Simulation summary

We ran r2SCAN+rVV10 on C8H20N10Ni in P21/c and found that its effective electron mass at 4° to the ab-plane normal is 21 m0.
When monoclinic K$_{2}$AcPuO$_{6}$ in P2$_{1}$/c is calculated with r²SCAN, the energy above the convex hull is 0.0 meV/atom, the crystal binding energy relative to isolated atoms is 5.22 eV/atom, the mass density is 6.25 g/cm^3 and the spin-orbit-corrected formation energy per atom is -2.737 eV/atom.
When RbCmW2O8 in C2/c is calculated with r²SCAN, the nearest-neighbour W–O distance is 1.78 Å, the closest curium–oxygen separation is 2.36 Å and the nearest-neighbour Rb–O distance is 2.91 Å.
When tetragonal TiPd$_{5}$Cu$_{4}$ in P4/mmm is calculated with r²SCAN, the formation energy from the elements is -0.27 eV/atom.